Simulation summary

formula & system & method & remark & result \\
\hline
amorphous WO3 with 4.1 OH per nm² (a model of tungsten's native oxide), carrying the product of O-H* + MoO2Cl2 → O-MoO2Cl* + HCl & reaction MoO2Cl* + H2 → MoHOCl(OH)*, at a gas pressure of 10 Pa, in a 1.46 nm² simulation cell & transition-state theory on rev-vdW-DF2//r²SCAN+rVV10 & not checked against measurements; one patch of a glass that a learned potential made; the precursor's own reaction is doubtful; with estimated vibrations & log10 of the surface reaction rate constant relative to the adsorbed state, k in s⁻¹, T = 250 °C -7.2 \\
atomic boron adsorbed on Al-terminated RuAl(100) & - & rev-vdW-DF2 & - & q$_{Bader}$(ads) -2.22 e; work function shift on adsorption at 1 adsorbate per 1.07 nm² 0.62 eV; highest harmonic vibrational frequency of the adsorbate 500 cm^-1 \\
gas-phase reaction Al(N(CH3)2)2(EtCp) → Al(cyclo[C(CH2CH2)CHCHCHCH])(N(CH3)2) + HN(CH3)2 & - & PBE0-D3(BJ) & a bond opens before this saddle, over an unknown barrier & transition-state imaginary frequency, given as a positive number 1449 cm^-1; r(C···H) of the scissile bond in the transition structure 1.459 Å; r(Al···N) of the scissile bond in the transition structure 1.92 Å; forming N-H bond distance at the TS 1.338 Å \\
amorphous 1:3:2 indium-gallium-zinc oxide & Zn atom (bonded to 5 O; 3.85 Å from the defect) at an O vacancy holding one H (charge +1; as H on metal; the missing O was bonded to 1 In and 2 Ga; nearest metals Ga at 1.8 Å, In at 2.1 Å, Ga at 2.8 Å, Ga at 3.2 Å and Ga at 3.2 Å) & r²SCAN & not checked against measurements; a learned potential made the glass; without the cell's charged background, about 0.2 eV higher per unit of positive charge; with the core hole its sign may differ & initial-state Zn 1s core-level binding energy shift relative to the Zn average in the defect-free film 0.20 eV; defect-induced initial-state shift in the Zn 1s binding energy of the same atom -0.17 eV \\
gas-phase reaction TaCl2(NH2)3 → TaCl2(NH2)2 + NH2 & - & a collision-limit estimate on r²SCAN-D4//PBE0-D3(BJ) & not checked against measurements & log₁₀ of the upper-bound high-pressure-limit rate coefficient in s⁻¹ at 200 °C -19.0; log₁₀ of the upper-bound high-pressure-limit rate coefficient in s⁻¹ at 300 °C -12.4; log₁₀ of the upper-bound high-pressure-limit rate coefficient in s⁻¹ at 400 °C -7.8 \\
the reaction BF* → B* + F* on W(110) & - & optB88-vdW//rev-vdW-DF2 & not checked against measurements & reaction energy relative to isolated adsorbed species, without coadsorbate interactions 0.42 eV \\
wurtzite Al$_{0.67}$Sc$_{0.33}$N with 8.33% Ca on the cation sublattice and 8.33% O on the anion sublattice & cell and ions relaxed to zero stress, one Al$_{28}$Sc$_{16}$Ca$_{4}$N$_{44}$O$_{4}$ SQS cell, single ferroelectric domain & r²SCAN+rVV10 & not checked against measurements & elastic stiffness coefficient c11 (Voigt notation) 268 GPa; elastic stiffness coefficient c12 (Voigt notation) 146 GPa; elastic stiffness coefficient c13 (Voigt notation) 129 GPa; elastic stiffness coefficient c33 (Voigt notation) 198 GPa; elastic stiffness coefficient c44 (Voigt notation) 90 GPa \\
gas-phase reaction SiH(NMe2)3 → Si(NMe2)2 + HNMe2 & - & ωB97M-V//PBE0-D3(BJ) & not checked against measurements & enthalpy change of the reaction at 298 K 195.1 kJ/mol; reaction Gibbs free energy at 298 K and 1 bar 144 kJ/mol; reaction Gibbs free energy at 500 K and 1 bar 107 kJ/mol; reaction Gibbs free energy at 700 K and 1 bar 70 kJ/mol \\